We ran DFT-PBE on niobium zirconium titanium nitride (NbZrTiN3) (P3m1) and found that its density of states within about 0.2 eV of the Fermi level is 0.393 states/eV per atom. We ran TPSS on the Y-Ag-Mg compound YAgMg (P-62m) (using the YAgGe cell parameters) and found that its density of states within about 0.2 eV of the Fermi level is 0.960 states/eV per atom. When niobium platinum telluride (NbPtTe4) (C2/m) is calculated with DFT (r2SCAN), the density of states within about 0.2 eV of the Fermi level is 0.608 states/eV per atom. We ran DFT-PBE on BaCdSn2 (Amm2) and found that its density of states within about 0.2 eV of the Fermi level is 0.441 states/eV per atom and its mean Fermi velocity is 6.024 10⁵ m/s. We ran SCAN on Pt2NI (P-4m2) and found that its density of states within about 0.2 eV of the Fermi level is 0.350 states/eV per atom and its mean Fermi velocity is 2.626 10⁵ m/s. When a two-dimensional structure of niobium molybdenum sulfide (NbMoS4) is calculated with DFT-PBEsol, the density of states within about 0.2 eV of the Fermi level is 0.479 states/eV per atom. We ran DFT-PBE on WMo (R-3m) and found that its density of states within about 0.2 eV of the Fermi level is 0.767 states/eV per atom and its mean Fermi velocity is 6.706 10⁵ m/s. We ran DFT-PBE on the Mn-Fe-Ni compound MnFeNi6 (P4/mmm) (+2% [001] uniaxial strain) and found that its density of states within about 0.2 eV of the Fermi level is 0.732 states/eV per atom, its spin polarisation near the Fermi level is -30.41 % and its largest spin moment on one atom is 3.107 μB. We ran DFT-PBE on L12 Al3Lu (using the LuGa3 cell parameters) and found that its density of states within about 0.2 eV of the Fermi level is 0.361 states/eV per atom, its shear modulus (Hill average) is 59.20 GPa, its Young's modulus (Hill average) is 141.0 GPa, its elastic constant C11 is 152.1 GPa, its elastic constant C12 is 38.07 GPa and its elastic constant C44 is 60.69 GPa. We ran revPBE on ordered Ti0.5Hf0.5 (P4/mmm) and found that its density of states within about 0.2 eV of the Fermi level is 1.627 states/eV per atom and its mean Fermi velocity is 3.731 10⁵ m/s. We ran DFT-PBEsol on the Ru-Co-Cu compound Ru2Co3Cu5 (P-6m2) and found that its density of states within about 0.2 eV of the Fermi level is 0.848 states/eV per atom, its spin polarisation near the Fermi level is -14.33 % and its largest spin moment on one atom is 1.373 μB. When Al2NP (P-3m1) is calculated with DFT-PBEsol, the density of states within about 0.2 eV of the Fermi level is 0.296 states/eV per atom and the mean Fermi velocity is 10.04 10⁵ m/s. We ran DFT-PBEsol on the Co-Al-Cu compound CoAl3Cu2 (P4mm) (P = 1.5 GPa) and found that its density of states within about 0.2 eV of the Fermi level is 0.490 states/eV per atom. When Ru3Pt (Pm-3m) is calculated with DFT (LDA), the density of states within about 0.2 eV of the Fermi level is 0.981 states/eV per atom and the mean Fermi velocity is 5.954 10⁵ m/s. When Ta2F (Fmmm) is calculated with DFT-PBEsol, the density of states within about 0.2 eV of the Fermi level is 0.599 states/eV per atom and the mean Fermi velocity is 5.056 10⁵ m/s. We ran GFN1-xTB (tight binding) on Si (Pm-3m) (P = 10 GPa) and found that its density of states within about 0.2 eV of the Fermi level is 0.585 states/eV per atom, its mean Fermi velocity is 8.378 10⁵ m/s, its shear modulus (Hill average) is 75.49 GPa, its Young's modulus (Hill average) is 196.1 GPa, its elastic constant C11 is 334.3 GPa and its elastic constant C12 is 76.41 GPa. As measured, Si (Fd-3m) at ambient pressure has a shear modulus of 66.7 GPa (298 K, Voigt-Reuss-Hill average) and a Young's modulus of 160 GPa (300 K, nominal value).